compound  symmetry  system  theory  atomic volume [Å^3/atom]
RuBiFe2O6  #146  at 3 GPa  PBE  11.6
Hf2ZrRuN4  Pmmm  +0.8% biaxial strain in the (001) plane  PET-MAD-S 1.6 (machine-learned potential)  11.4
ScGaN2  #123  -  PBEsol  10.4
Hf6ZrTaN8  #42  (100) plane strained biaxially by +3%  PBEsol  11.8
Pb3S2Se  P-3m1  -  PET-OMAD-S (machine-learned potential)  26.6
KAgH2S2  #115  at 8 GPa  PET-OMat-S (machine-learned potential)  15.5
HfTe2 (hafnium ditelluride)  #164  -  optB88-vdW  30.7
Li2NbBiO6  #146  (0001) plane strained biaxially by -3%  SevenNet-0 (machine-learned potential)  11.8